Within transition-state theory on rev-vdW-DF2//r2SCAN+rVV10, the reaction O-H* + Ru(PhEt)(Et-chd) → O-Ru(Et-chd)(PhEt·H)* (Ru(PhEt)(Et-chd) = (1-ethyl-1,4-cyclohexadiene)(ethylbenzene)ruthenium) on hydroxylated α-cristobalite SiO2(101) (4.9 single silanols/nm²) (1.63 nm² periodic slab, gas held at 10 Pa) (remark: this method missed its lab check on sticking probabilities; a lower path may exist; the product can fall back, so it assumes a further step that takes 1 s; with estimated vibrations) is found to have a log10(net TOF / s⁻¹) at 150 °C, without competing reactions of -15.4, a log10(net TOF / s⁻¹) at 250 °C, without competing reactions of -15.4, a log10(net TOF / s⁻¹) at 350 °C, without competing reactions of -15.5 and a log10(net TOF / s⁻¹) at 450 °C, without competing reactions of -15.5.
The reaction HfCl4 → HfCl3* + Cl* at a full inhibitor layer of CF3C2H4SH (bound by CF3C2H4SH + OH* → C3H4SF3* + H2O; 3.3 per nm²) on amorphous HfO2 film surface with an areal OH density of 6.7/nm² (1.19 nm² periodic slab, gas held at 10 Pa) was studied in transition-state theory on rev-vdW-DF2//r2SCAN+rVV10 (remark: not checked against measurements; from a constrained structure, not a true saddle; one patch of a glass that a learned potential made; the product can fall back, so it assumes a further step that takes 1 s; the top may be a constrained point on the way into the layer; with estimated vibrations), where its log10(net TOF / s⁻¹) at 150 °C, without competing reactions equals -10.4, its log10(net TOF / s⁻¹) at 250 °C, without competing reactions equals -11.0 and its log10(net TOF / s⁻¹) at 350 °C, without competing reactions equals -11.4.
The reaction [CH3S]* + Mo(CO)6 → [CH3S]Mo(CO)5* + CO at a full inhibitor layer of methanethiol (bound by MeSH → CH3S* + ½ H2; 6.2 per nm²), less one molecule per cell, on bare TiN(100) slab (1.78 nm² periodic slab, gas held at 10 Pa) was studied in transition-state theory on optB88-vdW//r2SCAN+rVV10 (remark: not checked against measurements; with estimated vibrations), where its activation energy for reaction out of the adsorbed state from the Arrhenius equation at 250 °C equals 1.39 eV, its log10 of the rate constant from the adsorbed state in s⁻¹ at 250 °C equals -2.7, its log10 of the reverse rate constant in s⁻¹ at 250 °C equals 9.2 and its log10 of the fraction of impinging molecules that react at 250 °C equals -15.5.